Q: What does PBE give for ordered W0.5Mo0.5O3 [P4/mmm] (P = 9 GPa)?
A: The computed smallest valence-to-conduction band gap at the same k-point is 0.268 eV.

Task: estimate the RPBE result for ordered In0.5Sc0.5N [P3m1].
Answer: mean atomic volume 16 Å^3/atom